| Compound | Space group | System | Theory | Remark | Result | expt. |
|---|---|---|---|---|---|---|
| AlB2-type tantalum diboride | - | - | DFT-PBE | - | density of states N(E) averaged over approximately E$_F$ ± 0.2 eV 0.338 states/eV per atom; average electron speed at the Fermi level 8.604 10⁵ m/s; Drude ħω_p (rms average over x, y and z) 8.994 eV; in-plane Drude plasma frequency 8.922 eV; Drude plasma frequency for light polarized along c 9.136 eV; orientationally averaged ρλ figure of merit 5.850 10⁻¹⁶ Ω m² | - |
| CuPt | P4/mmm | - | DFT-r2SCAN | doubtful | density of states N(E) averaged over approximately E$_F$ ± 0.2 eV 0.824 states/eV per atom | - |
| AuAsZr$_2$O$_6$ | P4/mmm | lattice parameters set to AuSbZr$_2$O$_6$ values | DFT-PBEsol | - | density of states N(E) averaged over approximately E$_F$ ± 0.2 eV 0.255 states/eV per atom | - |
| GdCuInO4 | I4mm | - | TPSS | doubtful | density of states N(E) averaged over approximately E$_F$ ± 0.2 eV 0.102 states/eV per atom; degree of spin polarisation around E$_F$ 4.35 % | - |
| Si$_3$C$_2$Sn | P3m1 | at a pressure of 4 GPa | DFT (LDA) | doubtful: the k-mesh, or the interpolation on it, may be too coarse | density of states N(E) averaged over approximately E$_F$ ± 0.2 eV 0.301 states/eV per atom | - |
| AuGa$_3$ | Fm$\bar{3}$m | - | DFT-PBE | - | density of states N(E) averaged over approximately E$_F$ ± 0.2 eV 0.346 states/eV per atom; average electron speed at the Fermi level 11.00 10⁵ m/s | - |
| RuPdPt2Ge4 | Pm | on the lattice of RuPdNi2Ge4 | DFT-PBE | - | density of states N(E) averaged over approximately E$_F$ ± 0.2 eV 0.338 states/eV per atom | - |
| CoFe | Pm-3m | - | DFT-r2SCAN | - | density of states N(E) averaged over approximately E$_F$ ± 0.2 eV 0.396 states/eV per atom; degree of spin polarisation around E$_F$ -32.27 %; largest local spin magnetic moment μ$_{spin}$ 2.995 μB | ordered moment = 3.05 μB (ordered CsCl type, for Fe, approximate) |
| TiSe2 | - | sheet, +1.5% biaxial strain in its plane | vdW-DF-cx | - | density of states N(E) averaged over approximately E$_F$ ± 0.2 eV 0.215 states/eV per atom; E(ε) − E(0) 3.953 meV atom⁻¹; mean in-plane 2D stress (positive = tensile) 1.203 N/m | - |
| Ru5Rh | C2/m | +0.8% biaxial strain in the (001) plane | DFT-PBEsol | - | density of states N(E) averaged over approximately E$_F$ ± 0.2 eV 1.052 states/eV per atom; E(ε) − E(0) 3.553 meV atom⁻¹; ⟨σ$_∥$⟩ (tension positive) 5.834 GPa | - |
| GeSb2Te4 | R-3m | - | r2SCAN+rVV10 | - | density of states N(E) averaged over approximately E$_F$ ± 0.2 eV 0.333 states/eV per atom; E − E(I$\bar{4}$m2) 19.39 meV atom⁻¹ | - |
| Ca2SnSb | Amm2 | +0.8% biaxial strain in the (010) plane | DFT (LDA) | - | density of states N(E) averaged over approximately E$_F$ ± 0.2 eV 0.567 states/eV per atom; average electron speed at the Fermi level 4.861 10⁵ m/s; ⟨σ$_∥$⟩ (tension positive) 0.668 GPa | - |
| Hf$_3$TiC$_4$ | Cmmm | - | WC | - | density of states N(E) averaged over approximately E$_F$ ± 0.2 eV 0.149 states/eV per atom | - |
| Ru$_7$Ni$_3$ | Amm2 | +0.8% equibiaxial strain in (100) | DFT-r2SCAN | - | density of states N(E) averaged over approximately E$_F$ ± 0.2 eV 1.075 states/eV per atom; E(ε) − E(0) 2.875 meV atom⁻¹; ⟨σ$_∥$⟩ (tension positive) 4.594 GPa | - |
| PtCo$_3$Si$_4$ | Amm2 | +3.38% [100]/[001] shear strain | DFT-PBEsol | - | density of states N(E) averaged over approximately E$_F$ ± 0.2 eV 0.590 states/eV per atom; degree of spin polarisation around E$_F$ -28.89 %; largest local spin magnetic moment μ$_{spin}$ 0.438 μB; E(ε) − E(0) 5.091 meV atom⁻¹; τ 4.103 GPa | - |
| TiTa2Nb2Ru5 | P4/mmm | at 5 GPa | DFT-PBEsol | - | density of states N(E) averaged over approximately E$_F$ ± 0.2 eV 0.888 states/eV per atom | - |
| LuNbSe$_6$ | Pm | at a pressure of 1 GPa | DFT-PBEsol | - | density of states N(E) averaged over approximately E$_F$ ± 0.2 eV 0.247 states/eV per atom | - |
| AgCuAl3 | Cm | +1.6% uniaxial strain along [100] | RPBE+D3 | - | density of states N(E) averaged over approximately E$_F$ ± 0.2 eV 0.326 states/eV per atom | - |
| MnFe$_2$Pd$_3$ | P4/mmm | +1.5% [001]/[100] shear strain | DFT-PBE | - | density of states N(E) averaged over approximately E$_F$ ± 0.2 eV 0.724 states/eV per atom; degree of spin polarisation around E$_F$ -61.33 %; largest local spin magnetic moment μ$_{spin}$ 3.799 μB; E(ε) − E(0) 0.873 meV atom⁻¹; τ 1.321 GPa | - |
| KGdMo$_2$O$_6$ | P4/mmm | - | DFT-PBE | doubtful | density of states N(E) averaged over approximately E$_F$ ± 0.2 eV 0.654 states/eV per atom; degree of spin polarisation around E$_F$ -48.21 % | - |
| TiSnS2Se2 | Pm | on the lattice of HfSnS2Se2 | DFT (LDA) | - | density of states N(E) averaged over approximately E$_F$ ± 0.2 eV 0.291 states/eV per atom | - |
| RuNi | R-3m | -1.6% biaxial strain in the (0001) plane | SCAN | - | density of states N(E) averaged over approximately E$_F$ ± 0.2 eV 1.038 states/eV per atom; average electron speed at the Fermi level 4.388 10⁵ m/s | - |
| Ba$_2$TiSnSe$_6$ | P4/mmm | - | DFT-PBE | doubtful | density of states N(E) averaged over approximately E$_F$ ± 0.2 eV 0.492 states/eV per atom | - |
| IrCoAl$_4$ | Cmmm | +0.75% uniaxial strain parallel to [100] | AM05 | - | density of states N(E) averaged over approximately E$_F$ ± 0.2 eV 0.426 states/eV per atom | - |
| PdNb2Te6 | - | sheet | DFT-PBEsol | - | density of states N(E) averaged over approximately E$_F$ ± 0.2 eV 0.305 states/eV per atom | - |
| Sn$_2$PbSi | R3m | - | TPSS | - | density of states N(E) averaged over approximately E$_F$ ± 0.2 eV 0.167 states/eV per atom; average electron speed at the Fermi level 5.977 10⁵ m/s | - |
| Hf$_4$ZnSn | C2/m | -3% equibiaxial strain in (001) | revPBE | - | density of states N(E) averaged over approximately E$_F$ ± 0.2 eV 0.499 states/eV per atom; E(ε) − E(0) 17.73 meV atom⁻¹; ⟨σ$_∥$⟩ (tension positive) -4.139 GPa | - |
| Cd$_3$MnAs$_2$I$_2$ | P3m1 | +2% [1$\bar{1}$00] uniaxial strain, lateral dimensions fixed | DFT-PBEsol | doubtful | density of states N(E) averaged over approximately E$_F$ ± 0.2 eV 0.104 states/eV per atom; degree of spin polarisation around E$_F$ -40.82 % | - |
| AuCd | Pm$\bar{3}$m | lattice parameters set to AuZn values | BLYP | - | density of states N(E) averaged over approximately E$_F$ ± 0.2 eV 0.223 states/eV per atom | - |
| CoNiSnSi | P4mm | - | AM05 | doubtful | density of states N(E) averaged over approximately E$_F$ ± 0.2 eV 0.558 states/eV per atom | - |
| ScY | P-6m2 | on the lattice of DyY | SCAN | - | density of states N(E) averaged over approximately E$_F$ ± 0.2 eV 1.950 states/eV per atom; average electron speed at the Fermi level 2.429 10⁵ m/s | - |
| Ru$_5$Ni | P$\bar{6}$m2 | - | DFT (LDA) | - | density of states N(E) averaged over approximately E$_F$ ± 0.2 eV 0.924 states/eV per atom | - |